Simulation summary

Task: estimate the LAK on r2SCAN geometries result for an O atom (bonded to 1 Ga and 3 Zn; 3.43 Å from the defect) at an O vacancy (charge 0; the missing O was bonded to 1 Ga and 2 Zn; nearest metals Ga at 1.5 Å, Zn at 1.6 Å, Zn at 2.0 Å, Ga at 3.1 Å and Zn at 3.6 Å) in a-GaZnO (Ga:Zn = 1:2) (remark: such values missed their lab check; a learned potential made the glass).
Answer: ¹⁷O QCC (C_Q) -1.64 MHz

Task: estimate the r2SCAN-D4/SMD//B3LYP-D4 result for the aqueous cleavage of the Si-Si bond of Si(SiH3)F2-SiH3 (a cluster model of silicon) by HCl (3 further explicit waters, etchant at 1 mol/L, its parts already together, an alternative to the lowest path found, associative path) (remark: this method missed its lab check; rough, as a constrained structure stands in for a saddle).
Answer: Gibbs free energy of activation ΔG‡ at 25 °C for the greatest climb from the reactants or any previously reached minimum 123.4 kJ mol⁻¹

Task: estimate the ωB97X-D3(BJ) result for gaseous GeCl2⁻ (doublet, anion of: germanium dichloride).
Answer: central atom–ligand distance d(Ge–Cl) 2.314 Å and Cl–Ge–Cl valence angle 98 deg

Task: estimate the r2SCAN+rVV10 result for the reaction O-H* + Ru(EtCp)2 → O-Ru(EtCp)* + EtCpH (Ru(EtCp)2 = bis(ethylcyclopentadienyl)ruthenium) at a full inhibitor layer of acetylacetone (enol) (bound by Hacac + OH* → C5H7O2* + H2O; 2.0 per nm²), less one molecule per cell, on amorphous TiO$_{2}$ with 4.1 OH/nm² (1.46 nm² cell) (remark: one patch of a glass that a learned potential made).
Answer: reacting H···C separation at the transition state 1.36 Å, reacting Ru···O separation at the transition state 2.14 Å, shortest reacting O–H bond distance in the transition-state structure, of 3 0.99 Å, TS O–H distance (reacting, longest of 3) 1.60 Å, shortest reacting Ru–C bond distance in the transition-state structure, of 5 2.31 Å and TS Ru–C distance (reacting, longest of 5) 3.43 Å

Q: What does B2GP-PLYP-D3(BJ)//ωB97X-D3(BJ) give for the gas-phase dissociative ionization e⁻ + EtSH → CH3CH2S + H⁺ + 2 e⁻ (parent molecule: ethanethiol) (remark: not checked against measurements)?
A: The thermochemical threshold E$_{th}$(0 K) is 17.14 eV.

Q: What does binary-encounter-Bethe (BEB) theory on Hartree-Fock orbitals with an ωB97M-V threshold give for gaseous nBuNH2 (name: butylamine) (remark: not checked against measurements)?
A: The k$_{iz}$ (Maxwellian, T$_{e}$ = 2 eV) is 2.4e-16 m³/s, the k$_{iz}$ (Maxwellian, T$_{e}$ = 3 eV) is 2e-15 m³/s, the k$_{iz}$ (Maxwellian, T$_{e}$ = 5 eV) is 1.5e-14 m³/s and the k$_{iz}$ (Maxwellian, T$_{e}$ = 10 eV) is 8.3e-14 m³/s.

Task: estimate the PBE0-D3(BJ)//ωB97X-D3(BJ) result for the gas-phase reaction Zr(N(CH3)2)4 + SiH3OH → Zr(N(CH3)2)3(OSiH3) + HN(CH3)2 (second reactant: a molecular model of a lone silanol, in its smallest model; surface modeled: silica) (remark: not checked against measurements).
Answer: ΔH$_{r}$(T = 298 K) -92.9 kJ mol⁻¹

Task: estimate the r2SCAN result for Al on Si's site with added H near the interface of nitrided SiO2 on the polar faces of 4H-SiC (3.1 Å into the 4H-SiC from interface 1, the Si face, (0001), of 4H-SiC against nitrided SiO2) (remark: one site in one model; not checked against measurements).
Answer: H binding energy E$_{B}$ w.r.t. the free atom in the p-type limit (E$_{F}$ at the VBM of 4H-SiC, positive means bound) 3.02 eV, E$_{b}$ vs. free H atom (E$_{F}$ = E$_{v}$ + E$_{g}$/2 in 4H-SiC, > 0 if bound) 1.72 eV and BE w.r.t. free H atom (positive = bound, E$_{F}$ at 4H-SiC CB edge) 0.41 eV

Task: estimate the r2SCAN+rVV10 result for the reaction C2H3O2* → C2H3O* + O* at a full inhibitor layer of acetic acid (bound by AcOH → C2H3O2* + ½ H2; 5.6 per nm²) on clean TiN(100) surface (1.78 nm² cell).
Answer: q$_{B}$(reacting Ti, TS) from Bader charge analysis 1.93 e, q$_{B}$(reacting C, TS) from Bader charge analysis 0.69 e and q$_{B}$(reacting O, TS) from Bader charge analysis -0.93 e

Q: What does r2SCAN+rVV10 give for rutile-phase TiO$_{2}$ containing 2 In and 1 Mo in place of Ti atoms per 8 formula units (lowest arrangement found, stress-free, space group Imm2, the ideal rutile cell's axes a ≤ b) (remark: not checked against measurements; undoped rutile TiO2 comes out much too soft; includes local shifts around the defects)?
A: The avg. Ti polar shift ∥ a is 0.049 Å, the avg. Ti polar shift ∥ b is 0.049 Å and the average c-axis polar displacement of titanium atoms is 0.000 Å.

Q: What does r2SCAN give for V_O + N near the interface of a-Al$_{2}$O$_{3}$ on a-In$_{3}$GaZn$_{2}$O$_{8}$ (0.6 Å into the amorphous In3GaZn2O8 from interface 2) (remark: one site in one model; a metastable level in HSE06; the glass itself may hold the carrier; includes a wider rearrangement of the stack; the same calculation in HSE06 missed its lab check)?
A: The (+3/+2) charge transition level above the VBM of amorphous In$_{3}$GaZn$_{2}$O$_{8}$ is 0.73 eV and the (+2/+1) charge transition level above the VBM of amorphous In$_{3}$GaZn$_{2}$O$_{8}$ is 0.47 eV.

Task: estimate the RPBE//rev-vdW-DF2 result for the decomposition of surface-bound CH$_{3}$CH$_{2}$O to surface-bound CH$_{3}$CHO and hydrogen adatom on Mo(110) (remark: not checked against measurements).
Answer: reaction energy at infinite separation of the adsorbed species 0.03 eV

Task: estimate the transition-state theory on optB88-vdW//r2SCAN+rVV10 result for the reaction MoO2Cl2 → MoO2Cl* + Cl* at a full inhibitor layer of aniline (bound by aniline → aniline*; 0.9 per nm²) on a-Al$_{2}$O$_{3}$ surface covered with fluorine at 7.2 atoms/nm² (1.11 nm² cell, gas at 10 Pa) (remark: not checked against measurements; from a constrained structure, not a true saddle; in the adsorbed product the ligand only bridges to the surface; one patch of a glass that a learned potential made; the constraint may raise the top; the slab has a lower form; with estimated vibrations).
Answer: lg(k$_{rev}$/s⁻¹), T = 400 °C 11.2

Q: What does a collision-limit estimate on ωB97M(2)//PBE0-D3(BJ) give for the gas-phase reaction BiMe2(CF3) → BiMe2 + CF3 (remark: not checked against measurements)?
A: The log10 of an upper bound on the high-pressure rate constant in s⁻¹ at 200 °C is -6.3, the log10 of an upper bound on the high-pressure rate constant in s⁻¹ at 300 °C is -2.0 and the log10 of an upper bound on the high-pressure rate constant in s⁻¹ at 400 °C is 1.0.

Task: estimate the r2SCAN result for B segregated at the Σ5 (310)[001] symmetric tilt grain boundary in fcc Cu (one solute atom per 0.81 nm²) (remark: only its sign was checked against measurements).
Answer: change in ideal work of separation per segregant atom, Rice-Wang thermodynamic model, segregant at its most favourable site on either fracture surface (negative if embrittling) 0.55 eV and ΔW$_{sep}$ per unit area with the solute on its preferred fracture surface, at the most stable site 0.11 J m-2

Q: What does CCSD(T)//PBE0-D3(BJ) give for the gas-phase reaction [ZnMe(OMe)]2 → 2 ZnMe(OMe) (remark: not checked against measurements)?
A: The ΔH_298K of dissociation is 170.2 kJ mol⁻¹.

Q: What does r2SCAN give for a Zn atom (bonded to 4 O; 3.58 Å from the defect) at interstitial H (charge +1; as a hydroxyl; nearest metals In at 2.4 Å, In at 2.6 Å, In at 2.8 Å, In at 2.9 Å and In at 3.4 Å) in amorphous In-Ga-Zn oxide (In:Ga:Zn = 3:1:2) (remark: such values missed their lab check; a learned potential made the glass)?
A: The ⁶⁷Zn quadrupole coupling C_Q (eQV_zz/h) is 34.8 MHz and the EFG asymmetry parameter η is 0.59.

Task: estimate the rev-vdW-DF2 result for cyclo[CCHCHCHCH]* + O* → cyclo[CCCHCHCH]* + OH* on Ru(10-11) (remark: not checked against measurements).
Answer: reaction energy at infinite separation of the adsorbed species 0.49 eV

Q: What does r2SCAN+rVV10 on rescaled rev-vdW-DF2 geometries give for Ni in place of one W atom 3.1 Å below the Si-terminated tetragonal WSi2(112) surface (remark: the same calculation in rev-vdW-DF2 missed its lab check on pure metals)?
A: The ΔE$_{subst}$ with ferromagnetic Ni(s) as source and W(s) as sink is 0.99 eV and the energy change on moving the impurity to this site from an equivalent site 5.1 Å below the surface is -0.59 eV.

Q: What does optB88-vdW//rev-vdW-DF2 give for Al(C$_{2}$H$_{5}$)Cl$_{2}$(ads) → Al(C$_{2}$H$_{5}$)Cl(ads) + Cl(ads) on Al-terminated Al$_{3}$Ta(110) (remark: the same calculation in rev-vdW-DF2 missed its lab check)?
A: The activation barrier relative to the adsorbed reactant is 0.49 eV and the transition-state energy relative to the gas-phase reactant is -1.58 eV.

Q: What does r2SCAN give for an O atom (of a hydroxyl; neighbours Zn at 2.05 Å (which has 4 O), In at 2.16 Å (5 O); H at 0.962 Å; 0.96 Å from the defect) at interstitial H (charge -1; as a hydroxyl; nearest metals Zn at 2.7 Å, In at 2.8 Å, Ga at 2.8 Å, In at 3.0 Å and Zn at 3.1 Å) in a-InGaZnO$_{4}$ (low density, 5.24 g/cc) (remark: not checked against measurements; a learned potential made the glass; metals trap two of the electrons, and in HSE06 such forms are almost never as stable as charge +1; includes a lasting rearrangement of the glass; without the cell's charged background, about 0.2 eV higher per unit of positive charge; with the core hole its sign may differ)?
A: The initial-state O 1s binding energy relative to the average for oxygen in the defect-free film is 0.64 eV and the O 1s binding energy shift in the initial-state approximation, relative to the same atom without the defect is 0.61 eV.

Q: What does LDA give for wurtzite-type AlN with gadolinium substituted on 16.7% of the cation sites ((0001) film at -2% biaxial strain, one quasi-random Al40Gd8N48 cell, uniform polarization reversal through the layered hexagonal structure)?
A: The ½ΔP on switching, c-axis component is 132.9 μC/cm².

Q: What does LC-ωPBE-D3(BJ)/SMD//B3LYP-D4 give for aqueous Si-O scission with F⁻ as the etching species (SiF$_{3}$-OSiF$_{3}$ cluster for SiO$_{2}$) (3 further explicit waters, etchant at 1 mol/L, associative path) (remark: this method missed its lab check)?
A: The ΔG(INT1, adduct) at 25 °C relative to separated reactants is -42.7 kJ mol⁻¹, the free energy of the second transition state (formation of the Si–O bond) relative to the isolated reactants at 25 °C is -30.0 kJ mol⁻¹, the free energy of intermediate 2 (an adduct) with respect to the isolated reactants at 25 °C is -57.1 kJ mol⁻¹, the ΔG of TS3 vs. separated reactants (Si-O bond breaking, 3 H transfers, 25 °C) is -16.7 kJ mol⁻¹ and the ΔG of the product complex vs. separated reactants (25 °C) is -42.4 kJ mol⁻¹.

Task: estimate the r2SCAN result for an O atom (bonded to 2 In and 2 Zn; 3.09 Å from the defect) at an O vacancy (charge +2; the missing O was bonded to 1 In and 3 Zn; nearest metals In at 2.0 Å, Zn at 2.4 Å, Zn at 2.4 Å, Zn at 2.5 Å and Zn at 3.1 Å) in amorphous InGaZnO_x (In/Ga/Zn molar ratio 1/1/4) (remark: such values missed their lab check; a learned potential made the glass).
Answer: ¹⁷O QCC (C_Q) 2.14 MHz and EFG asymmetry parameter η 0.43